Calculations on Na incorporated on the Hf sublattice in cotunnite hafnia (1 in 8) with mBEEF yield a cell spin magnetic moment of 3 μ_B and a largest local spin magnetic moment μ_spin of 0.636 μ_B.

With r²SCAN+D3(BJ), we obtain for Mo substituting for Cu in stannite Cu2CdSiTe4 (space group I-42m) (1 in 8) (remark: doubtful: the moment doesn't fit the electron count, so bands are partly filled on this k-mesh) a cell spin magnetic moment of 0.748 μ_B and a largest local spin magnetic moment μ_spin of 0.414 μ_B.